- monoclinic cesium sodium neptunium iodide (CsNa2NpI8) [P2/m]: r2SCAN+U ΔE_hull 84 meV per atom, density 4.24 g/cm³
- orthorhombic intermetallic Sr3Pd2Zn9 [Immm]: r²SCAN reflectance at 450 nm 56 %, reflectance at 550 nm 71 %, reflectance at 633 nm 71 %, reflectance at 650 nm 71 %
- monoclinic intermetallic CrNiPd4 [C2/m]: r²SCAN D(EF) 0.87 per eV per atom
- CuAuAl4 [P4/mmm]: r²SCAN Cu 3d orbital occupancy per atom 9.7, copper 3d band centre (filled states only, Fermi level at zero) -4.29 eV, Au 5d orbital occupancy per atom 9.5, gold 5d band centre (filled states only, Fermi level at zero) -6.28 eV, Al 3p orbital occupancy per atom 2.2, aluminum 3p band centre (filled states only, Fermi level at zero) -3.67 eV
- tetragonal palladium indium arsenide (Pd8In2As) [P4/mmm]: r²SCAN shortest Pd–As bond length 2.50 angstrom, shortest Pd–In bond length 2.82 angstrom, smallest palladium–palladium separation d_min 2.82 angstrom
- tetragonal Zr6In2ON [I4/mmm]: r²SCAN reflectance at 450 nm 57 %, reflectance at 550 nm 54 %, reflectance at 633 nm 47 %, reflectance at 650 nm 45 %
- tetragonal Ra2Cu3O4Cl2 [I4/mmm]: r²SCAN heat of formation -1.72 eV per atom
- tetragonal cerium tungsten carbide (Ce2WC2) [P42/mnm]: r²SCAN Ce 5d orbital occupancy per atom 2.3, cerium 5d band centre (filled states only, Fermi level at zero) -2.60 eV, Ce 4f orbital occupancy per atom 1.1, cerium 4f band centre (filled states only, Fermi level at zero) -0.69 eV, W 5d orbital occupancy per atom 4.6, C 2p orbital occupancy per atom 3.1
- monoclinic Rb3LuP2S8 [P21]: r2SCAN+rVV10 Bader partial charge averaged over Rb sites 0.84 e, Bader partial charge averaged over Lu sites 2.01 e, Bader partial charge averaged over P sites 1.63 e, Bader partial charge averaged over S sites -0.97 e
- orthorhombic calcium zirconium oxide (CaZrO3) [Pbam]: r²SCAN m*_DOS (electrons) 0.90 m0, Nc at 300 K 2.1e+19 cm⁻³, energy separation between the two lowest conduction bands 0.15 eV, hole effective mass mh* 2.6 m0, m*_DOS,h 3.8 m0, effective valence band density of states (300 K) 1.8e+20 cm⁻³
- hexagonal tantalum gallium boride (Ta5Ga3B) [P63/mcm]: r²SCAN volume 15.3 Å³ per atom
- orthorhombic intermetallic MnIr6Al5 [Cmmm]: r²SCAN B0 246 GPa
- monoclinic cesium chromium tin selenide (CsCrSnSe4) [Pm]: r2SCAN+rVV10 m*_DOS (electrons) 0.90 m0, Nc at 300 K 2.1e+19 cm⁻³, energy separation to the next conduction band of the same spin 1.11 eV, hole effective mass mh* 1.0 m0, m*_DOS,h 3.6 m0, effective valence band density of states (300 K) 1.7e+20 cm⁻³
- triclinic C16H20N4O4 [P-1]: r2SCAN+rVV10 m*_DOS (electrons) 8.8 m0, Nc at 300 K 6.5e+20 cm⁻³, energy separation between the two lowest conduction bands 0.94 eV, hole effective mass mh* 4.7 m0, m*_DOS,h 5.6 m0, effective valence band density of states (300 K) 3.3e+20 cm⁻³
- tetragonal strontium magnesium aluminum germanide (Sr2MgAl3Ge4) [P-4m2]: r²SCAN bare intraband plasma frequency ħω_p 5.36 eV, unscreened plasma energy (minimum over polarisation directions) 1.54 eV, lowest plasmon energy ħω_pl 13.56 eV, absorptance averaged over the solar spectrum in the opaque limit 43 %, visible transmittance T_vis at a film thickness of 10 nm 23 %, hyperbolic spectral bandwidth Δ(ħω) 0.83 eV
- NaPuVBr6 [P-31c]: r2SCAN+U+rVV10 shifted to the HSE06 gap calculated onset–gap separation (E_onset − E_gap) 0.11 eV, direct absorption onset at α = 10 μm⁻¹ 5.09 eV, direct-transition absorption coefficient α(589 nm) 0.00 per μm, η_max of an ideal 0.5 μm thick solar cell (direct transitions only) 5.4 %